Calculated properties

Calculations on Zn$_2$VN$_3$ [Cmc2$_1$, no. 36] with AMSET (on r2SCAN's bands) yield a μ$_n$ (photodiode) of 109.8 cm2/V·s and a photodiode hole mobility μ$_h$ of 60.0 cm2/V·s.
With r2SCAN+rVV10, we obtain for the CsErZnTe$_3$ (150) surface [Cmcm, no. 63] a surface energy per unit area of 0.4 J m-2.
With r2SCAN+rVV10, we obtain for antiperovskite La$_3$SnC a net spin moment of 0.0 Bohr magnetons per atom.
Calculations on HoAl$_3$Cl$_{12}$ [P3$_1$12, no. 151] with r2SCAN+rVV10 yield an E$_{form}$ of -2.0 eV/atom.
With the Boltzmann equation for a metal (on r2SCAN's electron-phonon coupling, with PBEsol's spin-orbit correction), we obtain for Hf$_3$Te$_2$ [I4/mmm, no. 139] a r2SCAN electron mean free path at 300 K, including any spin-orbit correction of 5.3 nm, a ρ$_{ph}$(300 K) from r2SCAN with any SOC correction of 63.87 uOhm cm, a r2SCAN square-wire resistivity ρ (w = 8 nm, T = 300 K, any SOC correction included) of 62.7 uOhm cm, an electron momentum relaxation time at 300 K (Drude model) of 8.8 fs, a resistivity along the most resistive direction divided by that along the least resistive (r²SCAN, any spin-orbit correction included) of 11.33 and an electrical resistivity due to phonon scattering at 300 K in the direction of highest conductivity (r²SCAN plus any spin-orbit coupling correction) of 44.46 uOhm cm.
Calculations on BaGa$_4$O$_7$ [Pnma, no. 62] with DFT (r2SCAN) yield a net spin moment of 0.0 Bohr magnetons per atom.
With r2SCAN+U, we obtain for Ba3Fe2Ge4O14 [C2] an E$_{form}$ of -2.3 eV/atom.
With DFT (r2SCAN), we obtain for K3Pt4Cd4 [I-43m] a mean atomic volume of 26 Å³/atom.
Calculations on Ba$_2$TaO$_4$ [I4/mmm, no. 139] with DFT (r2SCAN) yield a Fermi velocity (RMS average) of 4.89 10⁵ m/s, a ħω_p,a of 3.72 eV, a plasma frequency along the b axis of 3.72 eV and a c-axis plasma frequency of 2.38 eV.
Calculations on Hf$_5$TiC$_5$ [C2/m, no. 12] with r2SCAN with the coupling to phonons yield an electronic specific heat coefficient γ calculated with r2SCAN of 10.41 mJ/(mol K²).
Calculations on Y$_2$PPo [R-3m, no. 166] with DFT (r2SCAN) yield a mass per unit volume of 6.43 g/cm³, a formation energy with respect to competing phases of -29 meV/atom and a DOS at the Fermi level of 0.41 per eV per atom.
With r2SCAN, with independent particles, we obtain for ordered Hf$_{0.75}$Ti$_{0.25}$N [R-3m, no. 166] a 365 nm k value of the film of 0.85 and a Re(ñ) of the film at 365 nm of 0.95.